GaIn4P2As3 (space group Imm2) | SevenNet-l3i5+D3(BJ) (machine-learned potential) | atomic volume 26.2 Å^3/atom
monoclinic ordered Mg₂Ta₀.₅Nb₀.₅N₃ (space group Cm, monoclinic) | PBEsol | atomic volume 13.1 Å^3/atom
rhombohedral Na₂BaSnBr₆ (space group R3, rhombohedral) | r²SCAN+SOC | atomic volume 34.4 Å^3/atom
monoclinic PbWO₅ (space group Cm, monoclinic) | PET-OMat-S (machine-learned potential) | atomic volume 15.7 Å^3/atom
tetragonal TiTaCu (space group P4/nmm, tetragonal), at 3 GPa | vdW-DF-cx | atomic volume 15.0 Å^3/atom
InAl3N3As (space group R3m), +1.5% biaxial strain in the (0001) plane | LDA | atomic volume 14.2 Å^3/atom
tetragonal BaNi₂As₂ | optB86b-vdW | atomic volume 19.8 Å^3/atom
Cd3BeSeTe3 (space group R3m) | r²SCAN+D3(BJ) | atomic volume 29.8 Å^3/atom
cubic Au₇Sn (space group Fm3̄m, cubic) | r²SCAN+SOC | atomic volume 18.0 Å^3/atom
monoclinic Mg₂C₃ (space group C2/m, monoclinic) | PBEsol | atomic volume 10.8 Å^3/atom
AgCuIn2Te4 (space group I-42m) | r2SCAN | atomic volume 32.1 Å^3/atom
tetragonal Zr₂CoAl₈ (space group P4/mmm, tetragonal) | EAM (force field) (remark: doubtful: it relaxed to a cell whose proportions differ from the given one's by over 8%) | atomic volume 18.1 Å^3/atom
triclinic CuHg₂GaSeS₃ (space group P1, triclinic) | vdW-DF-cx | atomic volume 23.1 Å^3/atom
NaSrIrH6 (space group P3m1) | PET-MAD-S 1.6 (machine-learned potential) | atomic volume 11.4 Å^3/atom
SnGe4Se4Te (space group R3m), -1.5% biaxial strain in the (0001) plane | HSE06 | atomic volume 24.9 Å^3/atom
tetragonal Cu₂CrS₄ (space group I4̄2m, tetragonal), at 8 GPa | LDA | atomic volume 15.6 Å^3/atom